DFT results

willemite-II Si3N4 in I-43d, No. 220 | PBE+D3(BJ) (remark: doubtful: it includes the strain energy of another functional's geometry) | energy relative to the P31c structure: 63.29 meV/atom